Si0.5Ge0.5(100)-(2×1):H surface with one H bonded to each dimer atom, recoil ejection of GeH from the surface, kick along the outward normal to the group GeH as a whole, which has 1 Ge-Ge and 2 Ge-Si bonds to the surface and whose Ge lies 1.46 Å below the highest atom, 1.22 nm² cell at 0 K, one trajectory after a recoil of 9.53 eV | r2SCAN molecular dynamics | m(GeH) within the atomic spheres at t = 112.58 fs: 0.00 Bohr magnetons | m(GeH) within the atomic spheres at t = 140.42 fs: 0.23 Bohr magnetons | m(GeH) within the atomic spheres at t = 174.02 fs: 0.28 Bohr magnetons